Simulation summary

ordered Sr0.5Ca0.5Te [#123], at 300 kelvin
functional: r2SCAN+rVV10
intragranular κ_lat along the a axis (grain size 100 nm): 4.9 W m-1 K-1
κL ∥ b (within one 100 nm grain): 4.9 W m-1 K-1
c-axis κph within one 100 nm crystallite: 4.6 W m-1 K-1

BiIn2Te4 [#126]
functional: HSE06 + SOC
Sa (undoped, 600 K): 778 μV K⁻¹
Sa (undoped, 900 K): 538 μV K⁻¹
Sc (undoped, 600 K): 503 μV K⁻¹
Sc (undoped, 900 K): 364 μV K⁻¹

CaSc2VO6 [P1]
functional: r2SCAN+U
average second-order on-site IFC of Ca atoms: 160 N/m
average second-order on-site IFC of Sc atoms: 252 N/m
average second-order on-site IFC of V atoms: 341 N/m
average second-order on-site IFC of O atoms: 188 N/m

Ba2InSbSe5 [#36]
functional: r2SCAN+rVV10
remark: has imaginary modes; without LO-TO splitting
maximum zone-center phonon frequency (no LO-TO splitting): 236 cm⁻¹

fluornatrocoulsellite (Na3CaMg3AlF14), negative charge carriers (e⁻)
functional: HSE06 + SOC
maximum PF/τ at 300 K: 3.2 ×10¹⁰ W/(m K² s)
maximum PF/τ at 600 K: 8.7 ×10¹⁰ W/(m K² s)
maximum PF/τ at 900 K: 15 ×10¹⁰ W/(m K² s)

C4H14Al2N2O10P2 [#14]
functional: r2SCAN+rVV10
square root of the a-axis mean-square displacement of Al at 298 K: 0.094 Å
u_rms(Al) along b at 298 K: 0.072 Å
Al c-axis RMS displacement at 298 K: 0.080 Å
square root of the a-axis mean-square displacement of C at 298 K: 0.137 Å
u_rms(C) along b at 298 K: 0.127 Å
C c-axis RMS displacement at 298 K: 0.119 Å

TbS2 [#14], negative charge carriers (e⁻)
functional: HSE06
maximum PF/τ at 300 K: 2.6 ×10¹⁰ W/(m K² s)
maximum PF/τ at 600 K: 7.2 ×10¹⁰ W/(m K² s)
maximum PF/τ at 900 K: 13 ×10¹⁰ W/(m K² s)

beta-TiCu3
functional: r2SCAN
Drude plasma frequency in the a direction: 3.4 eV
plasma frequency along the b axis: 4.7 eV
ωp (E ∥ c): 3.1 eV